Formula; Case; Functional; Remark; Result
amorphous In-Ga-Zn oxide (In:Ga:Zn = 2:1:2); "Ga atom (neighbours O at 1.84, 1.91, 2.07 and 2.20 Å; H at 1.68 Å; nearest metal Zn at 2.91 Å; 1.68 Å from the defect) at an O vacancy holding one H (charge +1; as H on metal; the missing O was bonded to 1 In, 1 Ga and 1 Zn; nearest metals Ga at 1.8 Å, Zn at 1.9 Å, In at 2.2 Å, In at 3.5 Å and Ga at 3.5 Å)"; HSE06 on r2SCAN geometries; "such values missed their lab check; a learned potential made the glass"; "⁷¹Ga C_Q -20.8 MHz; EFG asymmetry parameter η 0.81"
a-InGaZnO4 (low density, 4.75 g/cc); "Ga atom (bonded to 4 O; 3.64 Å from the defect) at an O vacancy holding two H (charge 0; as two H on metals; the missing O was bonded to 1 Ga and 2 Zn; nearest metals Ga at 1.8 Å, Zn at 2.0 Å, Zn at 2.8 Å, In at 2.9 Å and Ga at 3.7 Å)"; r2SCAN; "such values missed their lab check; a learned potential made the glass"; "⁷¹Ga C_Q -9.7 MHz; EFG asymmetry parameter η 0.74"
amorphous In-Ga-Zn-O (In:Ga:Zn = 3:2:1); "Ga atom (bonded to 4 O; 3.47 Å from the defect) at interstitial H (charge -1; as a hydroxyl; nearest metals Zn at 2.3 Å, Ga at 2.5 Å, In at 2.7 Å, In at 2.7 Å and In at 2.7 Å)"; HSE06 on r2SCAN geometries; "such values missed their lab check; a learned potential made the glass; it may ionize in a larger cell; metals trap two of the electrons, and in HSE06 such forms are almost never as stable as charge +1; includes a lasting rearrangement of the glass"; ⁷¹Ga C_Q -15.9 MHz
a-Ga2O3; Ga atom (bonded to 5 O at 1.90 to 1.98 Å), no defects, quench #4; HSE06 on r2SCAN geometries; "such values missed their lab check; a learned potential made the glass"; ⁷¹Ga C_Q 31.8 MHz
a-InGaO (In:Ga = 3:1); Ga atom (bonded to 4 O at 1.82 to 1.92 Å), no defects, quench #1; LAK on r2SCAN geometries; "such values missed their lab check; a learned potential made the glass"; ⁷¹Ga C_Q 17.7 MHz
amorphous In-Ga oxide (In:Ga = 1:5); "Ga atom (bonded to 4 O; 3.40 Å from the defect) at interstitial H (charge +1; as a hydroxyl; nearest metals Ga at 2.4 Å, Ga at 2.5 Å, In at 2.5 Å, Ga at 2.8 Å and Ga at 2.9 Å)"; LAK on r2SCAN geometries; "such values missed their lab check; a learned potential made the glass"; ⁷¹Ga C_Q 21.7 MHz
amorphous In-Ga-Zn-O (In:Ga:Zn = 1:3:2); "Ga atom (bonded to 5 O; 3.17 Å from the defect) at an O vacancy holding one H (charge -1; as H on metal; the missing O was bonded to 3 Ga; nearest metals Ga at 1.6 Å, Ga at 1.8 Å, Ga at 2.1 Å, Ga at 3.4 Å and Ga at 3.6 Å)"; r2SCAN; "such values missed their lab check; a learned potential made the glass; metals trap two of the electrons, and in HSE06 such forms are almost never as stable as charge +1"; "⁷¹Ga C_Q -24.7 MHz; EFG asymmetry parameter η 0.20"
amorphous In-Ga-Zn oxide (In:Ga:Zn = 1:4:1); "Ga atom (bonded to 4 O; 2.46 Å from the defect) at interstitial H (charge +1; as a hydroxyl; nearest metals Ga at 2.5 Å, In at 2.7 Å, Ga at 2.8 Å, In at 3.1 Å and Ga at 3.2 Å)"; r2SCAN; "such values missed their lab check; a learned potential made the glass"; "⁷¹Ga C_Q -10.5 MHz; EFG asymmetry parameter η 0.81"
amorphous In-Ga-Zn-O (In:Ga:Zn = 1:2:1); "Ga atom (bonded to 5 O; 3.27 Å from the defect) at an O vacancy (charge +2; the missing O was bonded to 2 Ga and 1 Zn; nearest metals Zn at 2.1 Å, Ga at 2.7 Å, Ga at 2.9 Å, Ga at 3.3 Å and Ga at 3.3 Å)"; r2SCAN; "such values missed their lab check; a learned potential made the glass; includes a lasting rearrangement of the glass"; "⁷¹Ga C_Q 10.9 MHz; EFG asymmetry parameter η 0.54"
a-GaZnO (Ga:Zn = 1:1); "Ga atom (bonded to 4 O; 3.14 Å from the defect) at an O vacancy (charge +2; the missing O was bonded to 2 Ga and 1 Zn; nearest metals Zn at 2.7 Å, Ga at 2.7 Å, Ga at 3.1 Å, Zn at 3.7 Å and Ga at 3.8 Å)"; r2SCAN; "such values missed their lab check; a learned potential made the glass"; "⁷¹Ga C_Q 12.7 MHz; EFG asymmetry parameter η 0.20"
amorphous In-Ga-Zn-O (In:Ga:Zn = 4:2:3); "Ga atom (bonded to 4 O; to 5 O without the defect; 2.50 Å from the defect) at an O vacancy (charge +2; the missing O was bonded to 2 In, 1 Ga and 1 Zn; nearest metals Zn at 2.0 Å, In at 2.3 Å, In at 2.4 Å, Ga at 2.5 Å and Ga at 2.7 Å)"; r2SCAN; "such values missed their lab check; a learned potential made the glass"; "⁷¹Ga C_Q 35.6 MHz; EFG asymmetry parameter η 0.18"
amorphous In-Ga-Zn oxide (In:Ga:Zn = 3:1:1); "Ga atom (bonded to 4 O; to 5 O without the defect; 3.67 Å from the defect) at interstitial H (charge +1; as a hydroxyl; nearest metals In at 2.5 Å, In at 2.8 Å, In at 2.9 Å, In at 3.1 Å and In at 3.1 Å)"; LAK on r2SCAN geometries; "such values missed their lab check; a learned potential made the glass"; ⁷¹Ga C_Q 15.7 MHz
amorphous In-Ga-Zn oxide (In:Ga:Zn = 2:1:1); "Ga atom (bonded to 4 O; 2.52 Å from the defect) at an O vacancy holding one H (charge +1; as H on metal; the missing O was bonded to 2 In, 1 Ga and 1 Zn; nearest metals In at 2.1 Å, Zn at 2.2 Å, In at 2.2 Å, Ga at 2.5 Å and Zn at 3.0 Å)"; HSE06 on r2SCAN geometries; "such values missed their lab check; a learned potential made the glass"; ⁷¹Ga C_Q 20.2 MHz
a-GaZnO (Ga:Zn = 1:2); "Ga atom (bonded to 4 O; 3.74 Å from the defect) at interstitial H (charge -1; as a hydroxyl; nearest metals Ga at 2.3 Å, Zn at 2.4 Å, Ga at 2.7 Å, Ga at 2.8 Å and Zn at 2.9 Å)"; r2SCAN; "such values missed their lab check; a learned potential made the glass; metals trap two of the electrons, and in HSE06 such forms are almost never as stable as charge +1"; "⁷¹Ga C_Q 15.6 MHz; EFG asymmetry parameter η 0.23"
amorphous In-Ga oxide (In:Ga = 1:1); Ga atom (bonded to 5 O at 1.82 to 2.31 Å), defect-free, quenched sample 2; r2SCAN; "such values missed their lab check; a learned potential made the glass"; "⁷¹Ga C_Q -24.5 MHz; EFG asymmetry parameter η 0.41"
amorphous In-Ga-Zn oxide (In:Ga:Zn = 2:1:3); Ga atom (bonded to 4 O at 1.83 to 1.87 Å), defect-free, quenched sample 1; LAK on r2SCAN geometries; "such values missed their lab check; a learned potential made the glass"; ⁷¹Ga C_Q 11.8 MHz
a-GaZnO (Ga:Zn = 5:1); "Ga atom (bonded to 5 O; 2.55 Å from the defect) at interstitial H (charge -1; as a hydroxyl; nearest metals Ga at 2.4 Å, Ga at 2.6 Å, Ga at 2.6 Å, Ga at 2.8 Å and Zn at 2.8 Å)"; LAK on r2SCAN geometries; "such values missed their lab check; a learned potential made the glass; it may ionize in a larger cell; metals trap two of the electrons, and in HSE06 such forms are almost never as stable as charge +1; includes a lasting rearrangement of the glass"; ⁷¹Ga C_Q 12.2 MHz
amorphous In-Ga-Zn-O (In:Ga:Zn = 10:1:1); "Ga atom (with a share of the trapped electrons; neighbours O at 1.82, 1.89 and 1.89 Å; nearest metal In at 3.05 Å; 1.81 Å from the defect) at an O vacancy (charge 0; the missing O was bonded to 2 In and 1 Ga; nearest metals Ga at 1.8 Å, In at 2.1 Å, In at 2.6 Å, In at 3.1 Å and In at 3.2 Å)"; r2SCAN; "such values missed their lab check; a learned potential made the glass; it may ionize in a larger cell"; "⁷¹Ga C_Q -10.3 MHz; EFG asymmetry parameter η 0.25"
a-GaZnO (Ga:Zn = 2:1); "Ga atom (bonded to 4 O; 2.41 Å from the defect) at an O vacancy holding one H (charge +1; as H on metal; the missing O was bonded to 3 Ga; nearest metals Ga at 1.9 Å, Ga at 2.4 Å, Ga at 2.6 Å, Ga at 3.0 Å and Zn at 3.3 Å)"; r2SCAN; "such values missed their lab check; a learned potential made the glass; includes a lasting rearrangement of the glass"; "⁷¹Ga C_Q 27.5 MHz; EFG asymmetry parameter η 0.43"
amorphous In-Ga-Zn oxide (In:Ga:Zn = 1:1:2); Ga atom (bonded to 5 O at 1.93 to 2.00 Å), defect-free, quenched sample 1; LAK on r2SCAN geometries; "such values missed their lab check; a learned potential made the glass"; ⁷¹Ga C_Q 18.1 MHz
amorphous In-Ga-Zn-O (In:Ga:Zn = 3:1:2); Ga atom (bonded to 4 O at 1.85 to 1.90 Å), no defects, quench #1; LAK on r2SCAN geometries; "such values missed their lab check; a learned potential made the glass"; ⁷¹Ga C_Q -16.1 MHz
amorphous In-Ga-Zn-O (In:Ga:Zn = 2:3:1); "Ga atom (bonded to 4 O; 3.26 Å from the defect) at interstitial H (charge -1; as a hydroxyl; nearest metals Zn at 2.4 Å, In at 2.5 Å, In at 2.5 Å, In at 2.6 Å and In at 2.9 Å)"; r2SCAN; "such values missed their lab check; a learned potential made the glass; metals trap two of the electrons, and in HSE06 such forms are almost never as stable as charge +1; includes a lasting rearrangement of the glass; the sign means little, as η is near 1"; "⁷¹Ga C_Q -10.0 MHz; EFG asymmetry parameter η 0.97"
amorphous In-Ga-Zn oxide (In:Ga:Zn = 4:1:1); Ga atom (bonded to 5 O at 1.84 to 2.24 Å), defect-free, quenched sample 2; HSE06 on r2SCAN geometries; "such values missed their lab check; a learned potential made the glass"; ⁷¹Ga C_Q 17.2 MHz
amorphous In-Ga-Zn-O (In:Ga:Zn = 1:3:6); "Ga atom (with a share of the trapped electrons; neighbours O at 1.84, 1.93 and 1.95 Å; nearest metal Zn at 2.34 Å; 1.53 Å from the defect) at an O vacancy (charge 0; the missing O was bonded to 1 Ga and 2 Zn; nearest metals Ga at 1.5 Å, Zn at 1.6 Å, Zn at 2.6 Å, Ga at 2.9 Å and Zn at 3.7 Å)"; LAK on r2SCAN geometries; "such values missed their lab check; a learned potential made the glass; includes a lasting rearrangement of the glass"; "⁷¹Ga C_Q -32.0 MHz; EFG asymmetry parameter η 0.21"